Computed values

Calculations on Zr3W2 [I4/mmm] (-0.8% uniaxial strain along [001]) with HSE06 yield a DOS within ~0.2 eV of EF of 0.903 states/eV per atom, an energy difference ΔE with respect to the unstrained lattice of 0.466 meV per atom and a uniaxial stress (tension positive) of -0.625 GPa.